First-principles data

Compound, Symmetry, Case, Functional, Remark, Calculated photodiode band gap [eV]
NaGaSi2O6, C2/c, -, "HSE06, with r²SCAN's spin-orbit correction", -, 6.45
BeB2C2, No. 59, -, "HSE06, without spin-orbit coupling", -, 1.08
samarium disilicate, No. 14, "wavelength: 193, thickness: 2000, diameter: 50, bias: 3, gap: HSE06, bands: semilocal, electron mobility: 19", "HSE06, without spin-orbit coupling", with an input set by hand; 4f levels left out, 6.50
MoSc3N4, No. 217, "wavelength: 670, thickness: 2500, diameter: 30, bias: 5, gap: HSE06, bands: semilocal", "HSE06, with r²SCAN's spin-orbit correction", -, 1.57
Th2Tl3NaTe6, No. 12, "wavelength: 380, thickness: 500, diameter: 5, bias: 0, gap: HSE06, bands: semilocal", "HSE06, with r²SCAN's spin-orbit correction", -, 1.48
NbS2BrCl, P-1, -, "HSE06, with r²SCAN's spin-orbit correction", -, 2.42
stannite GaZn2CuSe4, No. 121, -, "HSE06, with r²SCAN's spin-orbit correction", -, 1.76
gallium phosphide, -, -, "HSE06, with r²SCAN's spin-orbit correction", -, 2.22
BaGe4O9, P321, "wavelength: 193, thickness: 2000, diameter: 50, bias: 3, gap: HSE06, bands: semilocal, electron mobility: 66", "HSE06, with r²SCAN's spin-orbit correction", with an input set by hand, 5.22
Nb2Cu3K3Se8, No. 15, -, "HSE06, with r²SCAN's spin-orbit correction", -, 2.41
beta-gallium selenide, -, -, "HSE06, with r²SCAN's spin-orbit correction", -, 1.86
LaOBr, P4/nmm, -, "HSE06, with r²SCAN's spin-orbit correction", -, 5.16
silicon diselenide, No. 14, -, "HSE06, with r²SCAN's spin-orbit correction", -, 3.08
PbFCl-type lanthanum fluoride selenide, -, "wavelength: 193, thickness: 2000, diameter: 50, bias: 3, gap: HSE06, bands: semilocal", "HSE06, with r²SCAN's spin-orbit correction", -, 1.85
ZrSiO4, I41/amd, -, "HSE06, with r²SCAN's spin-orbit correction", -, 6.45
palladium selenate, No. 15, -, "HSE06, with r²SCAN's spin-orbit correction", -, 3.24